Computed values

## Rb2Cr2UTe6 (C2/m)
r2SCAN+rVV10 results
electron density of states mass: 1.6 m_e
effective density of conduction states at 300 K: 5e+19 per cm³
distance to the next conduction band of its spin: 0.46 eV
distance to the conduction bottom of the other spin: 1.20 eV
hole mass: 1.3 m_e
hole density of states mass: 2.0 m_e

## BiCr(PO₄)₂ (#164)
r2SCAN+U results
electron density of states mass: 6.6 m_e
effective density of conduction states at 300 K: 4.3e+20 per cm³
distance to the next conduction band of its spin: 0.11 eV
hole mass: 6.2 m_e
hole density of states mass: 10 m_e
effective density of valence states at 300 K: 8.1e+20 per cm³

## K₂Ga₂As₂O₇ (#44)
DFT-r2SCAN results
electron density of states mass: 2.7 m_e
effective density of conduction states at 300 K: 1.1e+20 per cm³
distance to the next conduction band: 0.88 eV
hole mass: 2.2 m_e
hole density of states mass: 7.3 m_e
effective density of valence states at 300 K: 4.9e+20 per cm³

## TlPuI₄ (#12)
r2SCAN+rVV10 results
electron density of states mass: 23 m_e
effective density of conduction states at 300 K: 2.7e+21 per cm³
distance to the next conduction band of its spin: 0.11 eV
hole density of states mass: 22 m_e
effective density of valence states at 300 K: 2.6e+21 per cm³
distance to the next valence band of its spin: 0.04 eV

## Cs₈Bi₂Te (#71)
r2SCAN+rVV10 results
electron density of states mass: 0.25 m_e
effective density of conduction states at 300 K: 3.1e+18 per cm³
distance to the next conduction band: 0.77 eV
hole mass: 1.5 m_e
hole density of states mass: 2.1 m_e
effective density of valence states at 300 K: 7.9e+19 per cm³

## La₂Mg₃SiP₆ (#62)
DFT-r2SCAN results
electron density of states mass: 1.4 m_e
effective density of conduction states at 300 K: 4.1e+19 per cm³
distance to the next conduction band: 0.00 eV
hole mass: 1.2 m_e
hole density of states mass: 3.7 m_e
effective density of valence states at 300 K: 1.8e+20 per cm³

## CsGdBeF₆ (#11)
DFT-r2SCAN results
electron density of states mass: 46 m_e
effective density of conduction states at 300 K: 7.9e+21 per cm³
distance to the next conduction band of its spin: 0.00 eV
distance to the conduction bottom of the other spin: 1.55 eV
hole mass: 46 m_e
hole density of states mass: 15 m_e

## Cs₄HgSb₂ (#166)
r2SCAN+rVV10 results
electron density of states mass: 0.30 m_e
effective density of conduction states at 300 K: 4.2e+18 per cm³
distance to the next conduction band: 0.71 eV
hole mass: 1.5 m_e
hole density of states mass: 2.9 m_e
effective density of valence states at 300 K: 1.3e+20 per cm³

## CsPbInF₆ (#74)
DFT-r2SCAN results
electron density of states mass: 1.0 m_e
effective density of conduction states at 300 K: 2.6e+19 per cm³
distance to the next conduction band: 1.26 eV
hole mass: 2.6 m_e
hole density of states mass: 8.1 m_e
effective density of valence states at 300 K: 5.8e+20 per cm³

## Rb3Mg2Br7 (Cmmm)
r2SCAN+rVV10 results
electron density of states mass: 0.41 m_e
effective density of conduction states at 300 K: 6.7e+18 per cm³
distance to the next conduction band: 0.68 eV
hole mass: 2.2 m_e
hole density of states mass: 6.6 m_e
effective density of valence states at 300 K: 4.2e+20 per cm³

## kesterite Ag₂ZnSnTe₄
r2SCAN+rVV10 results
electron density of states mass: 0.076 m_e
effective density of conduction states at 300 K: 5.3e+17 per cm³
distance to the next conduction band: 1.46 eV
hole mass: 0.42 m_e
hole density of states mass: 0.52 m_e
effective density of valence states at 300 K: 9.3e+18 per cm³

## ZnAl₁₀O₁₆ (#160)
DFT-r2SCAN results
electron density of states mass: 0.41 m_e
effective density of conduction states at 300 K: 6.6e+18 per cm³
distance to the next conduction band: 2.09 eV
hole mass: 7.4 m_e
hole density of states mass: 13 m_e
effective density of valence states at 300 K: 1.2e+21 per cm³

## orthorhombic yttrium orthoferrite
r2SCAN+U results
electron density of states mass: 3.5 m_e
effective density of conduction states at 300 K: 1.6e+20 per cm³
distance to the next conduction band of its spin: 0.00 eV
hole mass: 2.6 m_e
hole density of states mass: 3.1 m_e
effective density of valence states at 300 K: 1.3e+20 per cm³

## FrCu(SO₄)₂ (#2)
DFT-r2SCAN results
electron density of states mass: 21 m_e
effective density of conduction states at 300 K: 2.3e+21 per cm³
hole mass: 9.6 m_e
hole density of states mass: 12 m_e
effective density of valence states at 300 K: 1.1e+21 per cm³
distance to the next valence band: 0.01 eV

## KNiVO4·H2O (Pmn21)
r2SCAN+U results
electron density of states mass: 13 m_e
effective density of conduction states at 300 K: 1.2e+21 per cm³
distance to the next conduction band of its spin: 0.00 eV
hole mass: 8.1 m_e
hole density of states mass: 8.3 m_e
effective density of valence states at 300 K: 6e+20 per cm³

## Pd(SO₄)₂ (#12)
r2SCAN+rVV10 results
electron density of states mass: 3.7 m_e
effective density of conduction states at 300 K: 1.8e+20 per cm³
distance to the next conduction band: 0.30 eV
hole mass: 7.9 m_e
hole density of states mass: 14 m_e
effective density of valence states at 300 K: 1.3e+21 per cm³

## TbDy(PO₄)₂ (#119)
DFT-r2SCAN results
electron density of states mass: 4.0 m_e
effective density of conduction states at 300 K: 2e+20 per cm³
distance to the next conduction band: 0.06 eV
hole mass: 3.1 m_e
hole density of states mass: 4.3 m_e
effective density of valence states at 300 K: 2.2e+20 per cm³

## (NH₄)₂PuCl₆ (#225)
r2SCAN+rVV10 results
electron density of states mass: 10 m_e
effective density of conduction states at 300 K: 8.3e+20 per cm³
distance to the next conduction band of its spin: 0.00 eV
hole density of states mass: 27 m_e
effective density of valence states at 300 K: 3.5e+21 per cm³
distance to the next valence band of its spin: 0.14 eV

## RbMn5S8 (P1)
DFT-r2SCAN results
electron density of states mass: 2.2 m_e
effective density of conduction states at 300 K: 8.4e+19 per cm³
distance to the next conduction band of its spin: 0.22 eV
distance to the conduction bottom of the other spin: 0.05 eV
hole mass: 1.8 m_e
hole density of states mass: 2.1 m_e

## Rb₃WH₇ (#42)
DFT-r2SCAN results
electron density of states mass: 2.6 m_e
effective density of conduction states at 300 K: 1.1e+20 per cm³
distance to the next conduction band of its spin: 0.30 eV
hole mass: 16 m_e
hole density of states mass: 16 m_e
effective density of valence states at 300 K: 1.7e+21 per cm³

## Na2TlNpBr6 (R3)
r2SCAN+rVV10 results
electron density of states mass: 17 m_e
effective density of conduction states at 300 K: 1.8e+21 per cm³
distance to the next conduction band of its spin: 0.10 eV
distance to the conduction bottom of the other spin: 0.77 eV
hole density of states mass: 14 m_e
effective density of valence states at 300 K: 1.3e+21 per cm³

## Rb₃Ag₂CeCl₉ (#164)
r2SCAN+rVV10 results
electron density of states mass: 30 m_e
effective density of conduction states at 300 K: 4.2e+21 per cm³
distance to the next conduction band: 0.23 eV
hole mass: 5.3 m_e
hole density of states mass: 7.9 m_e
effective density of valence states at 300 K: 5.6e+20 per cm³

## KPuO₂ (#194)
DFT-r2SCAN results
electron density of states mass: 11 m_e
effective density of conduction states at 300 K: 9.6e+20 per cm³
distance to the next conduction band of its spin: 0.00 eV
distance to the conduction bottom of the other spin: 0.46 eV
hole mass: 1.5 m_e
hole density of states mass: 1.7 m_e

## C2H6ClN5 (P212121)
r2SCAN+rVV10 results
electron density of states mass: 13 m_e
effective density of conduction states at 300 K: 1.2e+21 per cm³
distance to the next conduction band: 0.00 eV
hole mass: 6.7 m_e
hole density of states mass: 7.0 m_e
effective density of valence states at 300 K: 4.6e+20 per cm³